amorphous InGaZnO4 (cooled at 3 K/ps), Ga atom (bonded to 4 O at 1.82 to 1.91 Å), defect-free, quenched sample 7 | r²SCAN with semicore states (remark: such values missed their lab check; a learned potential made the glass) | ⁷¹Ga C_Q 15.2 MHz